Computed values

EuRa2TeO6 [#225] by r²SCAN => NN Te–O separation 1.96 angstrom, NN Eu–O separation 2.38 angstrom, NN Ra–O separation 3.08 angstrom
IrRuCaSi2 [#119] by r²SCAN => NN Ir–Si separation 2.37 angstrom, NN Ru–Si separation 2.37 angstrom, NN Ca–Si separation 3.20 angstrom
NbS3 [P21/m] by r²SCAN+rVV10 => smallest sulfur–sulfur separation d_min 2.33 angstrom, NN Nb–S separation 2.51 angstrom
Na3HPo [#221] by r²SCAN => NN Na–H separation 2.40 angstrom, NN Na–Po separation 3.40 angstrom
Au2Pd6Hf [#136] by r²SCAN => NN Hf–Pd separation 2.76 angstrom, NN Pd–Au separation 2.78 angstrom
PuCd2HgO6 [#1] by r²SCAN+U => NN Pu–O separation 1.95 angstrom, NN Hg–O separation 2.04 angstrom, NN Cd–O separation 2.19 angstrom
Tl2CdNpCl8 [P2/m] by r²SCAN+rVV10 => NN Cd–Cl separation 2.43 angstrom, NN Np–Cl separation 2.59 angstrom, NN Tl–Cl separation 3.09 angstrom
Ga2AuZr [#123] by r²SCAN => NN Au–Ga separation 2.89 angstrom, NN Zr–Ga separation 2.89 angstrom
C16H8F6 [#15] by r²SCAN+rVV10 => NN C–H separation 1.08 angstrom, NN C–F separation 1.33 angstrom, smallest carbon–carbon separation d_min 1.37 angstrom
RuCo2Sr6O12 [#12] by r²SCAN+U => NN Co–O separation 1.92 angstrom, NN Ru–O separation 1.92 angstrom, NN Sr–O separation 2.47 angstrom
Zn5RuZr6 [#65] by r²SCAN => NN Zr–Ru separation 2.83 angstrom, NN Zr–Zn separation 2.85 angstrom
HgKF6 [#2] by r²SCAN => NN Hg–F separation 1.93 angstrom, NN K–F separation 2.72 angstrom
CuSbTe2 [#166] by r²SCAN+rVV10 => NN Cu–Te separation 2.80 angstrom, NN Sb–Te separation 3.07 angstrom
CH2N4 [#1] by r²SCAN+rVV10 => NN H–N separation 1.06 angstrom, NN C–H separation 1.08 angstrom, smallest nitrogen–nitrogen separation d_min 1.29 angstrom, NN C–N separation 1.32 angstrom
CdInPuBr6 [P-31c] by r²SCAN+U => NN Cd–Br separation 2.80 angstrom, NN Pu–Br separation 2.90 angstrom, NN In–Br separation 3.29 angstrom
CuCr2O7·2H2O [P21/c] by r²SCAN+U+rVV10 => NN O–H separation 0.98 angstrom, NN Cr–O separation 1.58 angstrom, NN Cu–O separation 1.95 angstrom
MoCa3O6 [#12] by r²SCAN => NN Mo–O separation 1.92 angstrom, NN Ca–O separation 2.26 angstrom
FeCaO2Br [#12] by r²SCAN+U => NN Fe–O separation 1.90 angstrom, NN Ca–O separation 2.29 angstrom, NN Ca–Br separation 3.02 angstrom
NiFr6Si2O8 [#2] by r²SCAN+U => NN Si–O separation 1.63 angstrom, NN Ni–O separation 1.91 angstrom, NN Fr–O separation 2.93 angstrom
ZnBa2F6 [#14] by r²SCAN => NN Zn–F separation 2.00 angstrom, NN Ba–F separation 2.63 angstrom
Np2CoNaO8 [#65] by r²SCAN => NN Co–O separation 1.87 angstrom, NN Np–O separation 1.89 angstrom, NN Na–O separation 2.13 angstrom
IrCa2O4 [#61] by r²SCAN => NN Ir–O separation 1.98 angstrom, NN Ca–O separation 2.27 angstrom
La2SeS [Pmmn] by r²SCAN+rVV10 => NN La–S separation 2.92 angstrom, NN La–Se separation 2.99 angstrom
SnSiP [Cmcm] by r²SCAN+rVV10 => NN Si–P separation 2.24 angstrom, NN Sn–P separation 2.67 angstrom